Simulation summary

According to r²SCAN ΔSCF on r²SCAN+rVV10 geometries, a Ni atom (in C5H5Ni; bonded to 5 C, and to O of the surface) of the adsorbed product of the step O-H* + NiCp2 → O-Ni(C5H5)* + CpH on (101) surface of α-cristobalite SiO2 with a single-silanol density of 4.9 nm⁻² (surface coverage 0.61 nm⁻²) (remark: its lab check passed, but had no case like this; its calibration, in a metal, may not carry over; the product may have lower forms; less sure, as electrons probably drifted into a level that the hole pulls down; about the mean of a spin-split line; functionals disagree widely; less sure for a transition metal in a compound) has a core-level Ni 2p3/2 binding energy (from the vacuum level of the adsorbate-free surface, calibrated to one measured line) of 860.60 eV.
According to PBEsol ΔSCF on r²SCAN+rVV10 geometries, a surface Ni atom (bonded to 4 Si, and to I and Ti of the adsorbate; 0.2 Å above the adsorbate-free surface's top heavy atom) beside reacted TiI4 (split into I2Ti (on Ni and Si), I (on Si) and I (on Ni)) on clean (010) face of orthorhombic NiSi (Pnma, shortest axis b) (surface coverage 0.89 nm⁻²) (remark: its lab check passed, but had no case like this; the thin slab distorts; the surface is metastable, as it has a lower form; its calibration, in a metal, may not carry over; other products may be lower) has a core-level Ni 2p3/2 binding energy (from the Fermi level, calibrated to one measured line) of 852.97 eV.